Lu2F3Cl3 in P-6m2
functional: PBEsol
remark: doubtful
average nearest-neighbour interatomic distance: 2.471 Å